r2SCAN on r2SCAN+rVV10 geometries run on clean W(110) surface, surface W atom (bonded to 10 W, and to 2 C and Ru of the adsorbate; level with the adsorbate-free surface's top heavy atom) beside intact adsorbed (2,4-dimethylpentadienyl)(ethylcyclopentadienyl)ruthenium, θ = 0.88 nm⁻² (remark: partly dissociated, with a bond stretched by over 18%) finished: Bader charge of W (ground state) = 0.39 e, Bader charge of W (with the core hole, counting its charge) = -0.21 e